Computed values

1. low-density a-InGaZnO₄ model with ρ = 4.75 g·cm⁻³, Ga atom (neighbours O at 1.86, 1.86 and 1.86 Å; H at 1.54 Å; nearest metal Zn at 3.16 Å; 1.54 Å from the defect) at an O vacancy holding two H (charge 0; as two H on metals; the missing O was bonded to 2 In, 1 Ga and 1 Zn; nearest metals Zn at 2.0 Å, Ga at 2.4 Å, In at 2.5 Å, In at 2.5 Å and Ga at 3.3 Å): LAK on r2SCAN geometries (remark: such values missed their lab check; a learned potential made the glass) ⁷¹Ga quadrupolar coupling constant C_Q -19.6 MHz, EFG asymmetry parameter η 0.61
2. amorphous phase of In-Ga-Zn-O with 1:3:6 cation stoichiometry, Ga atom (bonded to 4 O; 3.18 Å from the defect) at interstitial H (charge +1; as a hydroxyl; nearest metals Ga at 2.4 Å, Zn at 2.4 Å, Zn at 2.6 Å, Ga at 3.2 Å and Zn at 3.4 Å): DFT-r2SCAN (remark: such values missed their lab check; a learned potential made the glass) ⁷¹Ga quadrupolar coupling constant C_Q 13.7 MHz, EFG asymmetry parameter η 0.28
3. a-Ga₂O₃, Ga atom (bonded to 4 O at 1.76 to 1.91 Å), quenched, defect-free, sample ID 3: LAK on r2SCAN geometries (remark: such values missed their lab check; a learned potential made the glass) ⁷¹Ga quadrupolar coupling constant C_Q 20.3 MHz
4. amorphous phase of In-Ga-Zn-O with 4:1:1 cation stoichiometry, Ga atom (bonded to 5 O; 3.75 Å from the defect) at interstitial H (charge -1; as a hydroxyl; nearest metals Zn at 2.3 Å, In at 2.5 Å, In at 2.6 Å, In at 2.6 Å and In at 2.8 Å): LAK on r2SCAN geometries (remark: such values missed their lab check; a learned potential made the glass; it may ionize in a larger cell; metals trap two of the electrons, and in HSE06 such forms are almost never as stable as charge +1) ⁷¹Ga quadrupolar coupling constant C_Q -20.8 MHz